## tetragonal Ge2Nb2ScY (space group P4mm)
HSEsol results
D(E) averaged from about 0.2 eV below to about 0.2 eV above EF: 0.875 states/eV per atom